First-principles data

Formula; System; Theory; Remark; Si 2p XPS peak shift toward higher binding energy from the average position inside the amorphous Si3N4 before the defect is introduced [eV]
SiO2/Si3N4 interface; "Si atom (bonded to 3 N at 1.75 to 1.79 Å and 1 Si at 2.42 Å; 1.5 Å from the defect's centre; 0.5 Å into the amorphous Si3N4 from the interface) at an O vacancy (charge -1; spin moment 1 μB; 0.3 Å into the amorphous Si3N4 from the interface) in a stack"; HSE06 ΔSCF; "atoms' shifts narrowly missed their lab check; one small model of the interface; the mean of any spin-split line; the carrier is trapped on other atoms nearby; the frozen core made Si's shifts 12% too large in test molecules"; -0.48